[rev-vdW-DF2] the reaction Al(CH3)2* + MoO2Cl2* → Al(CH3)2Cl* + MoO2Cl* on Mo(321) (remark: the barrier may be too low, as DFT didn't follow the whole path; a much lower path may exist): length of the breaking Mo-Cl bond in the transition state = 3.75 Å, Al···Cl distance in the TS geometry (bond making) = 2.77 Å, magnitude of the TS imaginary frequency with the slab atoms held fixed = 53 cm⁻¹, transition-state net Bader charge of the adsorbate = -1.67 e, ZPE correction to E_a,fwd = -0.01 eV